Computed values

1. Co2Ni3Cu2 (Cm): PET-OMat-S (machine-learned potential) formation enthalpy 0.04 eV per atom
2. Cd6SSe2Te3 (Cm): r²SCAN formation enthalpy -0.65 eV per atom
3. rhombohedral Zr4C3P (R-3m, rhombohedral): GGA-PBEsol formation enthalpy -1.06 eV per atom
4. tetragonal TiTa5Ni2 (P-4m2, tetragonal): AM05 formation enthalpy -0.12 eV per atom
5. orthorhombic Ti2Zn5Si (Pbam, orthorhombic): GGA-PBEsol formation enthalpy -0.35 eV per atom
6. tetragonal ordered Ba1.5Sr0.5CaTcO6 (P-4, tetragonal): SevenNet-0 (machine-learned potential) formation enthalpy -2.46 eV per atom
7. SrAg3Ga (I4mm): MS-B86bl (remark: doubtful: it includes the strain energy of another functional's geometry) formation enthalpy -0.25 eV per atom
8. tetragonal Ti5CrRh4 (P4/mmm, tetragonal): PET-OMat-S (machine-learned potential) formation enthalpy -0.63 eV per atom
9. rhombohedral VMn3Te8 (R-3m, rhombohedral): r²SCAN (remark: doubtful: it includes the strain energy of another functional's geometry) formation enthalpy -0.42 eV per atom
10. rhombohedral Sn2Si4CGe5 (R3, rhombohedral): r2SCAN+SOC formation enthalpy 0.24 eV per atom
11. monoclinic ordered HfS0.5Te1.5 (C2/m, monoclinic), 2D sheet, layer number N = 1: r2SCAN+SOC (remark: doubtful: it includes the strain energy of another functional's geometry) formation enthalpy -1.17 eV per atom
12. cubic V12Al3Sn (Fm-3, cubic): optB88-vdW (remark: doubtful: it includes the strain energy of another functional's geometry) formation enthalpy -0.11 eV per atom